{"compound": "alpha-Al2O3", "space_group": "R-3c", "system": "Pd on Al's site, net spin 0 μB at charge +1 and 1 μB at charge 0", "method": "DFT (r2SCAN)", "mass-weighted displacement ΔQ between the charge states (+1/0) [amu^½ Å]": 1.33, "largest displacement of an atom between the charge states (+1/0) [Å]": 0.14}
{"compound": "pristine monoclinic HfO₂(1̄11)", "system": "Si atom (in SiH3; bonded to 3 H, and to 2 Hf of the surface) of reacted Si2H6 (split into SiH3 (on O) and SiH3 (on Hf)), adsorbate coverage of 0.76 per nm²", "method": "r2SCAN ΔSCF on r2SCAN+rVV10 geometries", "remark": "its lab check passed, but had no case like this; other products may be lower", "core-level Si 2p3/2 binding energy (from the vacuum level of the adsorbate-free surface, calibrated to one measured line) [eV]": 104.47}
{"compound": "AlN", "space_group": "P63mc", "system": "wurtzite structure, in compression along [10-10], other stresses relaxed", "method": "DFT (r2SCAN)", "true compressive stress (at 12% compressive strain) [GPa]": 34.3, "true compressive stress (at 14% compressive strain) [GPa]": 35.3, "true compressive stress (at 15% compressive strain) [GPa]": 35.0, "true compressive stress (at 16% compressive strain) [GPa]": 32.4}
{"compound": "TaN", "space_group": "P6̄m2, hexagonal", "system": "Oᵢ center, lowest-energy site, O coordinated by 3 Ta and 6 N", "method": "DFT (r2SCAN)", "vibrational energy ħω of O in the fixed host (lowest of three modes) [meV]": 50, "vibrational energy ħω of O in the fixed host (middle of three modes) [meV]": 114, "vibrational energy ħω of O in the fixed host (highest of three modes) [meV]": 114}
{"compound": "bare Cu(111)", "system": "reaction [C6H6N]* + Hf(NO3)4 → NO3* + [C6H6N]Hf(NO3)3 at a full inhibitor layer of aniline (bound by aniline → C6H6N* + ½ H2; 5.4 per nm²), less one molecule per cell,, 1.48 nm² cell, gas at 10 Pa", "method": "transition-state theory on r2SCAN+rVV10", "remark": "not checked against measurements; a higher saddle may lie on the way; a surface atom is drawn up, over an unknown barrier; an unconfirmed saddle; with estimated vibrations", "log10 of the prefactor of the reaction from the adsorbed state in s⁻¹ (250 °C)": 13.0, "log10 of the rate constant of the reaction from the adsorbed state in s⁻¹ (250 °C)": -12.9}
{"compound": "CH₃NCCH₂* dissociation to CH₃N* + CH₂C* over the Ru/Si-terminated CsCl-type RuSi(110) slab", "method": "rev-vdW-DF2", "remark": "this method missed its lab check", "activation barrier from the adsorbed reactant [eV]": 0.94, "energy of the transition state relative to the gas-phase reactant [eV]": -0.92}
{"compound": "Ga-Zn-O in the amorphous phase (Ga:Zn at. ratio 5:1)", "system": "O atom (bonded to 3 Ga; 3.70 Å from the defect) at interstitial H (charge +1; as a hydroxyl; nearest metals Ga at 2.5 Å, Ga at 2.5 Å, Zn at 2.5 Å, Zn at 2.5 Å and Ga at 2.6 Å)", "method": "LAK on r2SCAN geometries", "remark": "such values missed their lab check; a learned potential made the glass; includes a lasting rearrangement of the glass", "quadrupole coupling C_Q of ¹⁷O [MHz]": 5.00}
{"compound": "product complex of the gas-phase protolysis Ni(CH2CHCH2)Cp + HCl → Ni(CH2CHCH2)Cl + CpH", "system": "spin multiplicity 1", "method": "r2SCAN-D4//ωB97X-D3(BJ)", "remark": "not checked against measurements", "enthalpy at 298 K relative to the separated reactants [kJ/mol]": -38.9}
{"compound": "beta-Ga₂O₃", "space_group": "C2/m, monoclinic", "system": "V_O-Mg_Ga pair, charge +1, on the O site with 4 Ga at 1.87 to 2.08 Å and the Ga site with 6 O at 1.94 to 2.08 Å, atom: Mg with 5 O at 1.91 to 2.11 Å, part of the defect", "method": "PBEsol ΔSCF on r2SCAN geometries", "remark": "such values missed their lab check, which had only other elements; the frozen core may make Mg's shifts 10 to 20% too large", "core-level Mg 2p binding-energy shift (relative to Mg on Ga's site at charge -1) [eV]": 1.03}
{"compound": "gas-phase reaction Se(iBu)Cl → SeCl + iBu", "method": "PBE0-D3(BJ)", "Se-C distance to the leaving ligand in the reactant [Å]": 1.943, "total Wiberg-Mayer bond order to the leaving ligand": 0.99, "relaxed force constant of the bond that breaks [N/m]": 239, "Bader charge on the leaving ligand in the reactant [e]": -0.01, "electronic dissociation energy to unrelaxed fragments [kJ/mol]": 308}
{"compound": "formation of [Cu(C₂O₄)(H₂O)]⁻ from aqueous [Cu(C₂HO₄)(H₂O)₂] with release of H₂O and H⁺", "system": "ligand, in any protonation state: oxalate", "method": "ωB97M-V/C-PCM//B3LYP-D4 with no outer waters and a literature proton hydration energy", "remark": "the same calculation in ωB97M-V/SMD missed its lab check", "pKa at 25 °C": 4.1}
{"compound": "ligand substitution in water (H₂P₂O₇²⁻ + [Ga(H₂O)₆]³⁺ ⇌ [Ga(H₂P₂O₇)(H₂O)₄]⁺ + 2 H₂O)", "system": "ligand, in any protonation state: pyrophosphate", "method": "r2SCAN-D4/SMD//B3LYP-D4 with no outer waters", "remark": "the same calculation in ωB97M-V/SMD missed its lab check; the method's mean absolute error on like measurements is 8.8 log units", "log10 of the binding constant at 25 °C": 20.7}
{"compound": "the gas-phase abstraction IrF6 + SiCl3 → IrF5 + SiCl3F", "method": "PW6B95-D3(BJ)//ωB97X-D3(BJ)", "remark": "the same calculation in ωB97M-V missed its lab check on transition metals' reaction enthalpies; a ground state's spin is unsure; strong spin-orbit coupling is left out", "reaction enthalpy at 298 K [kJ/mol]": -313.4}
{"compound": "Ir(111), with a quarter layer of O in fcc hollows (2×2)", "system": "Br atom (bonded to 2 Ir of the surface; accepting an H bond from O) of reacted HBr (split into Br (on Ir) and H (on O)), coverage 0.98 per nm²", "method": "r2SCAN ΔSCF on r2SCAN+rVV10 geometries", "remark": "other products may be lower", "core-level Br 3d5/2 binding energy (from the Fermi level, calibrated to one measured line) [eV]": 68.69}
{"compound": "Mo₂N(001) slab (β phase, Mo/N termination) with MoO₂Br₂ adsorbed", "method": "rev-vdW-DF2", "zero-point energy change on adsorption [eV]": 0.03, "net Bader charge on the adsorbate [e]": -1.50, "work function change on adsorption (one adsorbate per 1.08 nm²) [eV]": 0.50, "highest harmonic wavenumber of the adsorbate [cm-1]": 697}
{"compound": "bare Co(0001)", "system": "surface Co atom (bonded to 9 Co, and to C of the adsorbate; 0.1 Å above the adsorbate-free surface's top heavy atom; one of 2 alike) beside reacted CoCp2 (split into C10H8Co (on Co) and 2 × H (on Co)), coverage 1.19 per nm²", "method": "RPBE ΔSCF on r2SCAN+rVV10 geometries", "remark": "its lab check passed, but had no case like this; other products may be lower; about the mean of a spin-split line", "core-level Co 2p3/2 binding-energy shift (relative to the substrate's own line) [eV]": 0.01}
{"compound": "Si", "space_group": "Fd3̄m, cubic", "system": "interstitial C in the core of the full 60° dislocation, Burgers vector 1/2⟨110⟩, line along ⟨110⟩, glide plane (111), core structure: glide set, with a 5/7 ring and its core atoms paired along the line, one defect per 15.4 Å of line", "method": "HSE06 on r2SCAN geometries", "remark": "not checked against measurements", "most stable charge state (at the core, Fermi level at mid-gap) [e]": 0.00, "most stable charge state (in the bulk, Fermi level at mid-gap) [e]": 0.00, "transition level above the bulk valence band (+1/0, in the bulk) [eV]": 0.32, "transition level above the bulk valence band (0/-1, in the bulk) [eV]": 1.02}
{"compound": "underdense amorphous InGaZnO₄ of density 4.75 g/cm³", "system": "O atom (bonded to 2 In and 1 Ga; 3.10 Å from the defect) at interstitial H (charge -1; as a hydroxyl; nearest metals Ga at 2.4 Å, In at 2.5 Å, Zn at 2.7 Å, In at 2.9 Å and In at 3.0 Å)", "method": "LAK on r2SCAN geometries", "remark": "such values missed their lab check; a learned potential made the glass; metals trap two of the electrons, and in HSE06 such forms are almost never as stable as charge +1", "quadrupole coupling C_Q of ¹⁷O [MHz]": 3.22}
{"compound": "dissociative attachment process e + MoOF₃ → F + MoOF₂⁻ in the gas phase", "method": "PBE0-D3(BJ)//ωB97X-D3(BJ)", "remark": "not checked against measurements", "thermochemical threshold energy at 0 K [eV]": 3.02}
{"compound": "a-SiCN:H (39 at.% H, Si₃₆N₂₂C₂₈H₅₄)", "system": "reaction Si-H + H2S → Si-SH + H2 of one molecule with one Si-H bond, at one 1.5 Å bond picked for a low product, with the attacked Si bonded to 1 H, 1 N and 2 C, and the leaving H to 1 Si, at the transition state", "method": "r2SCAN+rVV10", "remark": "the glass is a bond-switching model", "Bader charge of the attacked Si [e]": 2.76, "Bader charge of the leaving H [e]": -0.43, "Bader charge of the molecule's S [e]": -0.41, "Bader charge of the transferred H [e]": 0.20}
{"compound": "beta-Si₃N₄", "system": "Hᵢ-Si_N pair, charge +1, spin 1/2, on the N site with 3 Si at a mean 1.74 Å, about Cs symmetry, nucleus: Si with 4 N at 1.68 to 1.97 Å and 1 Si at 2.36 Å, 2.36 Å from the atom with the most spin", "method": "hybrid DFT (HSE06)", "remark": "this charge is never the stable one; the isotropic part lacks core polarization", "isotropic ²⁹Si hyperfine coupling a [MHz]": 8.47, "axial ²⁹Si hyperfine coupling b (A∥ = a + 2b) [MHz]": -13.9}
{"compound": "hydroxyl-covered monoclinic ZrO₂(1̄11) with a bridging OH density of 4.5 × 10¹⁴ cm⁻²", "system": "Si atom (in Cl3Si; bonded to 3 Cl, and to O of the surface) of the adsorbed product of the step O-H* + SiCl4 → O-SiCl3* + HCl, adsorbate coverage of 0.75 per nm²", "method": "r2SCAN ΔSCF on r2SCAN+rVV10 geometries", "remark": "its lab check passed, but had no case like this; the product may have lower forms", "core-level Si 2p3/2 binding energy (from the vacuum level of the adsorbate-free surface, calibrated to one measured line) [eV]": 108.01}
{"compound": "H_i near the pseudomorphic Si₀.₇₅Ge₀.₂₅/Si(001) interface", "system": "4.1 Å into Si₀.₇₅Ge₀.₂₅ from interface 1, bonded to 1 Ge + 1 Si at charge +1 and to 1 Si at charge -1", "method": "DFT (r2SCAN)", "remark": "one site in one model; a metastable level in HSE06; the same calculation in HSE06 missed its lab check", "transition level above valence band of Si0.75Ge0.25 (+1/0) [eV]": 0.37, "transition level above valence band of Si0.75Ge0.25 (0/-1) [eV]": 0.12}
{"compound": "bare wurtzite ZnO(101̄0) surface", "system": "C atom (in C2H6N; bonded to 3 H and N; one of 2 alike) of the adsorbed product of the step SiMe3(NMe2) → SiMe3* + NMe2*, adsorbate coverage of 0.75 per nm²", "method": "HSE06 ΔSCF on r2SCAN+rVV10 geometries", "remark": "not checked against measurements; the product may have lower forms", "core-level C 1s binding-energy shift (relative to C bonded to 3 H and N in gaseous SiMe3(NMe2)) [eV]": -1.13}